MgYAu$_{2}$ (#194), (10$\bar{1}$0) face, t$_{film}$ = 8.0 Å by r2SCAN+SOC (remark: doubtful) -> D(E) averaged from about 0.2 eV below to about 0.2 eV above E$_{F}$ 0.649 states/eV per atom
BaPdZn2 (Cmcm), (001) surface, 7.6 Å film by DFT-LDA -> D(E) averaged from about 0.2 eV below to about 0.2 eV above E$_{F}$ 0.432 states/eV per atom
La$_{5}$Ga$_{2}$ (#72), (010) face, t$_{film}$ = 15.0 Å by DFT (PBEsol) -> D(E) averaged from about 0.2 eV below to about 0.2 eV above E$_{F}$ 1.341 states/eV per atom
AuBiTe (#198), (001) face, t$_{film}$ = 13.8 Å by hybrid DFT (HSE06) -> D(E) averaged from about 0.2 eV below to about 0.2 eV above E$_{F}$ 0.351 states/eV per atom
CuAlGe (#216) by hybrid DFT (HSE06) -> D(E) averaged from about 0.2 eV below to about 0.2 eV above E$_{F}$ 0.216 states/eV per atom, average v$_{F}$ 11.25 10⁵ m/s
Co$_{3}$Pt$_{5}$ (#123), (110) face, t$_{film}$ = 5.7 Å by hybrid DFT (HSE06) (remark: doubtful: the cells may be in different spin or electronic states, so their differences needn't come from the stated change) -> D(E) averaged from about 0.2 eV below to about 0.2 eV above E$_{F}$ 0.381 states/eV per atom, spin polarisation of the electronic states near the Fermi level -17.83 %, highest spin magnetic moment among all atomic sites 2.559 Bohr magnetons
ZrIrSi, (100) thin film, approximately 13 Å thick by DFT (PBEsol) -> D(E) averaged from about 0.2 eV below to about 0.2 eV above E$_{F}$ 0.668 states/eV per atom
hexagonal close-packed titanium, (10$\bar{1}$1) face, t$_{film}$ = 6.6 Å by hybrid DFT (HSE06) -> D(E) averaged from about 0.2 eV below to about 0.2 eV above E$_{F}$ 1.059 states/eV per atom